Simulation summary

MS2 predicts that Ba2SrIrO6 (space group Fm-3m) (remark: doubtful: it includes the strain energy of another functional's geometry) has a formation energy of -2.20 eV/atom.
PBEsol gives Cr2PtCu (space group P4/mmm) a formation energy of 0.03 eV/atom.
PBEsol+D3(BJ) predicts that rhombohedral Ba2AsBr (space group R-3m) (remark: without LO-TO splitting) has a highest zone-center phonon of 149 cm-1.
LDA gives trigonal Pb$_{7}$SiC$_{4}$ (space group P3m1, #156) (remark: doubtful: it includes the strain energy of another functional's geometry) a formation energy of 0.90 eV/atom.
HISS predicts that orthorhombic Sc$_{3}$GaO (space group Pmmm, #47) has a density of states within about 0.2 eV of the Fermi level of 0.372 states/eV per atom and an energy relative to the Pm-3m structure of 52.08 meV/atom.
r2SCAN gives tetragonal Ni$_{5}$AgSe (space group P4/mmm, #123) (on the lattice of Pd5AgSe) a calculated band gap of 0.00 eV.
r2SCAN+rVV10 gives monoclinic Cs$_{2}$SnIClBr$_{2}$ (space group Pm, #6) an electron effective mass of 1.06 m_e.
LDA gives tetragonal CdHgSSe (space group I$\bar{4}$m2, #119) a shear modulus (Hill average) of 13.48 GPa, a Young's modulus (Hill average) of 37.69 GPa, a highest zone-centre vibration of the computed cell of 286.9 cm⁻¹, an energy relative to the Pmm2 order of 0.007 meV/atom, a Poisson's ratio (Hill average) of 0.398 and a longitudinal speed of sound in a polycrystal of 3.459 km/s.
HSEsol predicts that HfTa2W8 (space group C2/m) has a calculated band gap of 0.00 eV.
PBEsol predicts that TaPt7 (space group C2/m) has a volume of 15.2 Å³/atom.
LDA gives rhombohedral La$_{2}$Co$_{2}$Ga (space group R$\bar{3}$m, #166) a volume of 23.2 Å³/atom.
WC predicts that trigonal HgMn$_{3}$Se$_{3}$Te (space group P3m1, #156) (remark: not the ground state; doubtful: it includes the strain energy of another functional's geometry) has a formation energy of -0.10 eV/atom.